Calculated properties

Cu (space group Fm-3m, No. 225), pair of substitutional nickel (replacing copper) and interstitial boron atoms, 108-site cell, d_pair = 3.13 Å, 3 host neighbors in common, CN(B–Cu) = 6 by r²SCAN -> Ni magnetic moment 0.00 μ_B, B magnetic moment 0.00 μ_B
S at the Ru(0001)/O-terminated α-quartz SiO2(0001) coincidence interface, one solute per 0.82 nm² of interface, lattice-matched at 13:4 surface cells with a 13.9° twist, mismatch strain of -0.9% and -0.9% taken up by SiO2 by r²SCAN (remark: not checked against measurements; an idealized interface, with no sites tried inside the SiO2) -> energy change on moving the solute from a substitutional site in bulk Ru to the most stable segregation site -2.63 eV